Calculated properties

compound  symmetry  case  method  ionization energy [eV]  measured
LiNbO3-type lithium metatantalate  -  (11-20) surface, 10.3 Å slab  RPBE  6.61  -
silicon dioxide  Pna2$_1$  (010) surface, 14.1 Å slab  r2SCAN meta-GGA  8.35  SiO2 (amorphous): ionisation energy = 9.4 eV
ordered Zr$_{0.5}$Ti$_{0.5}$O$_2$  P2$_1$/m  (010) surface, 5.8 Å slab  PBE+U  7.36  -
ordered GaP$_{0.5}$As$_{0.25}$Sb$_{0.25}$  R3m  (11-20) surface, 4.1 Å slab  DFT (PBE)  5.29  -